{"compound": "wurtzite aluminum nitride", "space_group": "P6₃mc, No. 186", "system": "N antisite on the Al site (NAl), charge -1, spin 1/2, about Cs symmetry, nucleus: Al with 4 N at 1.85 to 1.92 Å, 2.98 Å from the atom with the most spin, mean of 2 alike", "method": "r²SCAN on HSE06 geometries", "remark": "the isotropic part lacks core polarization", "²⁷Al Fermi contact coupling A_iso [MHz]": -5.00, "²⁷Al anisotropic hyperfine constant b (A∥ = a + 2b) [MHz]": 0.65}